Computed values

| formula | space group | case | method | result | lab value |
|---|---|---|---|---|---|
| SrIn2S4 | Cccm | - | PBE | net magnetic moment μ 0.00 μB per atom | - |
| X2-Lu2SiO5 | C2/c | - | r2SCAN | formation energy from the elements -3.62 eV per atom | - |
| ScSn₂NbO₆ | R3m | - | r2SCAN+rVV10 | mass per unit volume 5.72 g cm⁻³; energy relative to the most stable decomposition products 125 meV per atom; energy of cohesion 6.01 eV per atom | - |
| ordered MgTe₀.₂₅Se₀.₇₅ | P-6m2 | - | r2SCAN+rVV10 | average volume per atom 21.7 Å^3/atom | - |
| tetragonal potassium hexachlorostannate | P4/mnc | - | PBE | mass per unit volume 2.49 g cm⁻³; energy relative to the most stable decomposition products 6 meV per atom; energy of cohesion 3.00 eV per atom | K2SnCl6 (cubic, Fm-3m): density 2.71 g/cm³ |
| LaCd₅Sb₄ | P-3m1 | - | r2SCAN | net magnetic moment μ 0.00 μB per atom | - |
| LiCaYF₆ | C2/c | - | HSE06 | calculated VBM–CBM gap 9.66 eV | - |
| YRu3B2 | P6/mmm | - | r2SCAN | incompressibility 236 GPa | - |
| BaCu₂ThSe₄ | C2/m | gap: HSE06, wavelength: 589, thickness: 500 | r2SCAN+rVV10 | calculated Kane energy parameter of the lowest vertical band-to-band transition 0.00 eV | - |
| Li₂MgBr₄ | Cmmm | - | r2SCAN+rVV10 | net magnetic moment μ 0.00 μB per atom | - |
| sulfohalite (Na₆(SO₄)₂ClF) | - | - | r2SCAN | net magnetic moment μ 0.00 μB per atom | - |
| cesium tetraiodoferrate(III) | I-4 | - | r2SCAN+U+rVV10 | mass per unit volume 4.52 g cm⁻³; energy relative to the most stable decomposition products 28 meV per atom | - |
| Co3ZnGe2 | P6/mmm | - | r2SCAN | calculated VBM–CBM gap 0.00 eV | - |
| Li₂Y₂CdTe₅ | P3m1 | - | DD-r2SCANH with spin-orbit coupling | calculated VBM–CBM gap 1.65 eV | - |
| KTaB2O6 | Pmn21 | - | HSE06 | calculated VBM–CBM gap 5.29 eV | - |
| Lu₆Co₂Ga | Immm | - | r2SCAN | formation energy from the elements -0.26 eV per atom | - |
| FeZrF₆ | P-1 | - | r2SCAN+U | average volume per atom 15.4 Å^3/atom | - |
| arsenic(III) sulfide | P6₃cm | - | HSE06 | calculated min. direct gap 2.32 eV | As2S3 (phase not stated): smallest direct gap 2.9 eV (single crystal, optical absorption and reflectivity) |
| CoCl2 | P21/c | - | PBE | largest local moment 2.44 μ_B; spontaneous magnetization 0.00 T; energetic preference for ferromagnetism over the lowest-lying alternative ordering -39 meV per magnetic atom | CoCl2 (R-3m): ordered moment 3.15 μB (for Co, 4.2 K) |
| Li₄LaBr₅ | R3m | - | HSEsol | formation energy from the elements -1.65 eV per atom | - |
| Al₃PSe₃ | Pc | - | HSE06 | average volume per atom 23.7 Å^3/atom | - |
| Rb₄BaS₃ | Imm2 | - | r2SCAN+rVV10 | average volume per atom 41.3 Å^3/atom | - |
| Ba₃SiO₃ | P4₂/mcm | - | r2SCAN | mass per unit volume 5.26 g cm⁻³; energy relative to the most stable decomposition products 53 meV per atom; energy of cohesion 5.23 eV per atom | - |
| barium oxide | R3m | - | r2SCAN | incompressibility 74 GPa | BaO (6-coordinated, Fm-3m): bulk modulus 66.2 GPa |
| iron(III) oxide | Cmce | - | r2SCAN+U | net magnetic moment μ 0.00 μB per atom | Fe2O3 (phase not stated): saturation moment per atom 0.48 μB (saturation moment at 0 K, printed per Fe atom, ferromagnetic form) |
| LiNbMoO₆ | P-4 | - | an optimally tuned hybrid (PBE-based, with a spin-orbit correction) | calculated Eg,dir − Eg,fund (OT hybrid functional) 0.15 eV | - |
| KMg(CO₃)(HCO₃)·H₂O | P1 | - | PBE0 | calculated VBM–CBM gap 6.95 eV | - |
| TlBi₂O₄Br | P4/mmm | - | an optimally tuned hybrid (PBE-based, with a spin-orbit correction) | calculated Eg,dir − Eg,fund (OT hybrid functional) 0.78 eV | - |
| CsTcO(OH)F₂ | Pbcm | - | r2SCAN | mass per unit volume 5.03 g cm⁻³; energy relative to the most stable decomposition products 0 meV per atom; energy of cohesion 4.50 eV per atom | - |
| CuMg2GaS4 | Pmn21 | - | r2SCAN+rVV10 | formation energy from the elements -1.16 eV per atom | - |
| EuAu2F8 | I422 | - | r2SCAN | average volume per atom 15.8 Å^3/atom | - |
| PtP | P63/mmc | - | PBE | mass per unit volume 11.67 g cm⁻³; energy relative to the most stable decomposition products 313 meV per atom; energy of cohesion 4.78 eV per atom; electronic density of states at the Fermi level N(EF) 0.45 per eV per atom | - |